r2SCAN predicts that Mo3Ir [Pm-3n] has an energy of formation of -0.10 eV/atom.
r2SCAN predicts that hexagonal BaZn(CO₃)F₂ [P6₃/m] has an energy of formation of -2.57 eV/atom.
PBEsol gives Mo2GaC MAX phase [P63/mmc] an energy of formation of -0.19 eV/atom.
r2SCAN+rVV10 gives trigonal NaAgCdS₂ [P3m1] an energy of formation of -0.74 eV/atom.
r2SCAN predicts that ZnMoN2 [P63mc] has an energy of formation of -0.42 eV/atom.
r2SCAN+U predicts that rutile-type manganese(II) fluoride has an energy of formation of -2.95 eV/atom. In the lab, it shows a formation enthalpy of -189 kcal/mol, or -2.73 eV/atom (single crystal, 298 K).
r2SCAN predicts that trigonal Na₃BrCl₂ [P3̄m1] has an energy of formation of -2.00 eV/atom.
r2SCAN gives hexagonal Ti₆SiC₄ [P6₃/mmc] an energy of formation of -0.89 eV/atom.
r2SCAN predicts that monoclinic lithium ruthenate [P2₁/m] has an energy of formation of -1.72 eV/atom.
rev-vdW-DF2 predicts that orthorhombic Si₂Se [Cmcm] has an energy of formation of -0.15 eV/atom.
HSE06 predicts that rhombohedral Mn₃GeO₆ [R3] has an energy of formation of -1.83 eV/atom.
r2SCAN predicts that wurtzite zinc selenide has an energy of formation of -0.85 eV/atom. In the lab, ZnSe (F-43m) shows a formation enthalpy of -163.2 kJ/mol, or -0.8457 eV/atom (298 K).
r2SCAN predicts that trigonal Fe₂Co₃Ge [P3̄m1] has an energy of formation of -0.21 eV/atom.
r2SCAN predicts that Sr2SiS4 [P21/m] has an energy of formation of -1.82 eV/atom.
r2SCAN+U+rVV10 predicts that monoclinic AgCuF₃ [P2₁/c] has an energy of formation of -1.60 eV/atom.
r2SCAN gives Ta3GaSi [Cmmm] an energy of formation of -0.52 eV/atom.
r2SCAN gives tetragonal Sc₆Ni₂Ru [I4/mcm] an energy of formation of -0.35 eV/atom.
r2SCAN+rVV10 gives triclinic Ga₄Sn₃O₁₂ [P1̄] an energy of formation of -1.95 eV/atom.
r2SCAN predicts that monoclinic BaMg₂O₃ [C2/m] has an energy of formation of -2.69 eV/atom.
r2SCAN gives orthorhombic BaAlH₅ [Pna2₁] an energy of formation of -0.44 eV/atom.
r2SCAN predicts that tetragonal CaZn₂Ge₂ [I4/mmm] has an energy of formation of -0.37 eV/atom.
r2SCAN+rVV10 predicts that SbSe2 [C2/m] has an energy of formation of -0.24 eV/atom.
r2SCAN predicts that monoclinic SrAg₃Sb₂ [C2/m] has an energy of formation of -0.36 eV/atom.
r2SCAN gives rhombohedral MgMnTi₂O₆ [R3] an energy of formation of -3.03 eV/atom.
r2SCAN gives Li4TaO4 [I4/m] an energy of formation of -2.37 eV/atom.
r2SCAN gives orthorhombic Ag₂NiF₄ [Pbam] an energy of formation of -1.64 eV/atom.
r2SCAN gives hexagonal KZnSb [P6̄m2] an energy of formation of -0.51 eV/atom.
r2SCAN+rVV10 predicts that Na3ScCl6 [P21/c] has an energy of formation of -2.30 eV/atom.
r2SCAN gives cubic NaLi₂Bi [Fm3̄m] an energy of formation of -0.61 eV/atom.
r2SCAN gives tetragonal LaRh₂P₂ [P4/nmm] an energy of formation of -1.23 eV/atom.
r2SCAN gives orthorhombic BaVN₂ [Cmce] an energy of formation of -1.29 eV/atom.
r2SCAN gives cubic copper(I) tetracyanoborate [P4̄3m] an energy of formation of 0.21 eV/atom.